* AgInRe2Ta2Ti2 (Pmma): r2SCAN meta-GGA atomic volume 17.2 Å³/atom
* BOTi2 (Cmcm): r2SCAN meta-GGA atomic volume 10.0 Å³/atom
* Bi12LaO36Sc11 (P1): r2SCAN meta-GGA E_form -2.53 eV atom⁻¹
* InN2Zr3 (P63/mmc): r2SCAN meta-GGA E_form -1.44 eV atom⁻¹
* Al2As3GaGe2 (R3m), (11-20) surface plane: RPBE N adsorption energy (RPBE) 0.79 eV
* MoNiO4 (P2/c), (010) surface plane: HSE06, as a correction to r²SCAN+U+rVV10 ionization energy (HSE06) 8.82 eV, E_vac − E_CBM (HSE06, most stable face) 5.04 eV
* H2O2Zn3 (P-4m2): r2SCAN meta-GGA G 22 GPa, E-modulus 54 GPa
* BaCuFTe (P4/nmm): r2SCAN meta-GGA magnetization M 0.00 μB/atom
* spinel Fe2MnO4, start: HSE06: DFT (HSE06) Eg (HSE06 starting point for G₀W₀) 1.62 eV
* NbO4Ru (P21/c), (100) surface plane: r2SCAN meta-GGA Ead (intact H2, r2SCAN) -0.56 eV
* Cu2Mg7O9 (I4/mmm): r²SCAN+U E_form -2.51 eV atom⁻¹
* CrNb4Te4 (I4/m), spin polarization neglected: r2SCAN meta-GGA atomic volume 23.2 Å³/atom
* RbW2O6F (C2): r²SCAN+rVV10 atomic volume 15.2 Å³/atom
* L21 AlAu2Sc: r2SCAN meta-GGA magnetization M 0.00 μB/atom
* AlCu2NiS4 (I-4): r2SCAN meta-GGA mass per unit volume 3.98 g/cm3, signed distance to the hull of all other phases (positive above) 25 meV atom⁻¹, cohesion energy 4.14 eV atom⁻¹
* luzonite-type In0.25Ga0.75As: r²SCAN+rVV10 E_form -0.40 eV atom⁻¹
* CuZnTeI (R3m): r²SCAN+rVV10 G 20 GPa, E-modulus 53 GPa
* ZnInAsTe (Pmn21): r²SCAN+rVV10 atomic volume 28.1 Å³/atom
* O6Sc2W (P21/c): r2SCAN meta-GGA bulk modulus K 115 GPa
* HgGaS2Cl (Pca21): HSE06 hybrid DFT calculated energy band gap 2.78 eV
* Ba2Ta2O7 (Cmcm): the study of doping limits (r²SCAN, against HSE06's band edges) n-type doping limit below the CBM 0.14 eV, p-type Fermi-level pinning energy above the valence-band maximum 2.07 eV
* Ba4Ru3O10 (Cmce): r2SCAN meta-GGA mass per unit volume 6.69 g/cm3, signed distance to the hull of all other phases (positive above) -13 meV atom⁻¹, cohesion energy 5.43 eV atom⁻¹
* Si2O3 (R-3c): r2SCAN meta-GGA calculated energy band gap 4.84 eV
* AgScV2O7 (P21/c), (010) surface, slab: large: the study of adsorption in HSE06+D4 (starting from r²SCAN's structures) OH adsorption energy (HSE06+D4) 1.41 eV